With HSE06, we obtain for WC-type ZrSe (112̄0) (P6̄m2) (5.3 Å film) a theoretical band gap of 0.00 eV.
With vdW-DF2, we obtain for niggliite (SnPt) a density of states within about 0.4 eV of the Fermi level of 0.463 states/eV per atom.